polar orthorhombic (Pca21) ZrO2 with Sn on 6.25% of the cation sites, clamped to the polar phase's (001) plane at 0% biaxial strain, in its own lowest orientation, one quasi-random Zr30Sn2O64 cell by r2SCAN+rVV10 -> effective coordination number around Sn 6.4, average bond length lav of Sn 2.112 Å, effective coordination number around Zr 6.7, average bond length lav of Zr 2.146 Å, effective coordination number around O 3.4, average bond length lav of O 2.143 Å